Simulation summary

| Formula | Space group | Case | Theory | Remark | Result |
|---|---|---|---|---|---|
| pair of neutral Cu and Kr atoms in vacuum | - | lowest electronic state found, positive if the Kr end is positive | scalar-relativistic r²SCAN | - | dipole moment (0.25 Å apart) 6.42 D; dipole moment (0.3 Å apart) 2.94 D; dipole moment (0.35 Å apart) 3.01 D; dipole moment (0.4 Å apart) 2.89 D; dipole moment (0.45 Å apart) 3.94 D; dipole moment (0.5 Å apart) 1.90 D |
| N on O's site in amorphous InGaZnO4 | - | at an O site originally bonded to Zn at 1.97 Å, Ga at 2.01 Å, In at 2.11 Å, In at 2.54 Å | HISS | a learned potential made the glass; not checked against measurements, and a related check on crystals missed; a single hole may be bound too weakly; one site in one model | effective correlation energy U 0.54 eV |
| amorphous In-Ga-Zn oxide (In:Ga:Zn = 2:1:1) | - | H atom (of a hydroxyl; nearest O at 0.968 and 2.67 Å; its O has In at 2.13 Å (which has 4 O), In at 2.39 Å (6 O), In at 2.57 Å (6 O)) at interstitial H (charge +1; as a hydroxyl; nearest metals In at 2.6 Å, In at 2.8 Å, In at 2.8 Å, In at 3.0 Å and Ga at 3.1 Å) | HSE06 on r²SCAN geometries | such values missed their lab check, which had only other elements; a learned potential made the glass | quadrupole coupling C_Q of ²H 0.299 MHz; field-gradient asymmetry η 0.06 |
| a free-standing (110) film of 10 cation layers cut from zinc blende (F-43m) AlN | - | indexed on a 4.4 × 4.4 × 4.4 Å cell, 2×2 cell, with 3 HF taken up on each face per 54 Å² cell | one-shot HSE06 on r²SCAN+rVV10 orbitals and geometries | not checked against measurements; sensitive to the arrangement of H; the k-mesh can miss a band edge | electron affinity (from the bulk band edge, mean of both faces) 4.09 eV |
| clean (0001) surface of ruthenium | - | bis(ethylcyclopentadienyl)ruthenium adsorbed on a full inhibitor layer of diethyl sulfide (bound by Et2S → C2H5S* + C2H5*; 2.5 per nm²), less one molecule per cell,, 1.57 nm² cell | r²SCAN+rVV10 | not checked against measurements; the inhibitors move aside, over an unknown barrier | molecular adsorption energy (negative if bound) -1.01 eV |
| Lu-substituted GaN in the zinc blende structure, with a Lu cation site fraction of 50% | - | stress-free, one quasi-random Ga24Lu24N48 cell | r2SCAN meta-GGA | not checked against measurements | energy relative to the wurtzite phase 105.9 meV per formula unit |
| a layer of atomic O on the Cu(111) surface | - | 15.8 O atoms/nm² | RPBE on rescaled rev-vdW-DF2 geometries | the same calculation in rev-vdW-DF2 missed its lab check on pure metals; magnetic, but relaxed without spin; metastable, as a structure with a displaced host atom lies over 1 eV lower | mean adsorption energy per O atom (O taken from gaseous H2O minus H2, negative if exothermic) 2.56 eV |
| reaction step from Al(CH$_3$)$_3$Cl* and MoOCl$_2$* to Al(CH$_3$)$_2$Cl* and MoO(CH$_3$)Cl$_2$* on the Mo(110) facet | - | - | harmonic transition-state theory on RPBE//rev-vdW-DF2 | a pose with a barely broken bond is lower; close to its periodic image, so may depend on the cell's size; a lower path, on which other bonds change too, may exist; only an estimate, as no saddle converged | log10 of the forward rate constant in s⁻¹ (200 °C, per site at unit coverages) -0.1; log10 of the forward rate constant in s⁻¹ (300 °C, per site at unit coverages) 1.8; log10 of the forward rate constant in s⁻¹ (400 °C, per site at unit coverages) 3.1 |
| CNC(CH3)NCHO + O → CNC(CH3)NCO + OH reaction with all species adsorbed on Ir(111) | - | - | RPBE//rev-vdW-DF2 | not checked against measurements | reaction energy (each species adsorbed separately) -0.07 eV |
| ScF3(100) at its fivefold site | - | reaction Sc* + 3 F* + 3 H(Me2amd)(g) → Sc vacancy + Sc(Me2amd)3(g) + 3 HF(g) (Me2amd = N,N'-dimethylacetamidinate) at a top Sc atom (originally bonded to 5 F), 1.62 nm² cell | HSE06-D3(BJ)//r²SCAN+rVV10 | r2SCAN+rVV10 missed its lab check on which materials etch; the vacancy's form may be peculiar to r2SCAN+rVV10 | overall reaction energy per atom removed 6.71 eV |
| second intermediate in the aqueous cleavage of the Si-N bond of Si(NH2)2(OH)-NHSiH3 (a cluster model of silicon nitride) by acid hydrolysis with H3O⁺ | - | 3 further explicit waters, etchant at 1 mol/L, associative path; at this point: adduct | B3LYP-D4/C-PCM | - | Si-N distance (bond to the leaving group) 1.746 Å |
| gas-phase DEA reaction AlH$_2$(SiH$_3$) + e⁻ → AlH(SiH$_3$)⁻ + H | - | - | ωB97M-V//ωB97X-D3(BJ) | not checked against measurements | thermochemical threshold energy at 0 K 1.98 eV |
| NbAl3 | I4/mmm | H trapped at a vacancy of Nb | r²SCAN+rVV10 on rescaled r²SCAN geometries | not checked against measurements | log10 of the vacancies per host atom needed to trap half of the H (100 °C) -4.1; log10 of the vacancies per host atom needed to trap half of the H (400 °C) -2.6; log10 of the vacancies per host atom needed to trap half of the H (800 °C) -1.9 |
| monoclinic (P21/c) ZrO2 with Y on 3.12% of the cation sites and Nb on 3.12% of the cation sites | - | stress-free, one quasi-random Zr30YNbO64 cell | r²SCAN+rVV10 | - | effective coordination number of Y 6.8; mean bond length of Y 2.254 Å; effective coordination number of Zr 6.7; mean bond length of Zr 2.142 Å; effective coordination number of Nb 6.4; mean bond length of Nb 2.044 Å |
| amorphous In-Ga-Zn oxide (In:Ga:Zn = 3:1:1) | - | O atom (bonded to 4 In; 2.79 Å from the defect) at an O vacancy (charge 0; the missing O was bonded to 3 In and 1 Ga; nearest metals In at 2.1 Å, In at 2.1 Å, Ga at 2.2 Å, In at 2.4 Å and In at 2.6 Å) | r2SCAN meta-GGA | such values missed their lab check; a learned potential made the glass; it may ionize in a larger cell | quadrupole coupling C_Q of ¹⁷O 2.46 MHz; field-gradient asymmetry η 0.52 |
| amorphous In-Ga-Zn oxide (In:Ga:Zn = 1:3:2) | - | Ga atom (bonded to 4 O; 3.93 Å from the defect) at interstitial H (charge -1; as H on metal; nearest metals Zn at 1.8 Å, In at 1.8 Å, Ga at 2.6 Å, Zn at 2.9 Å and Zn at 3.0 Å) | r2SCAN meta-GGA | such values missed their lab check; a learned potential made the glass; usually not the lowest form at this charge; the sign means little, as η is near 1 | quadrupole coupling C_Q of ⁷¹Ga 9.2 MHz; field-gradient asymmetry η 0.91 |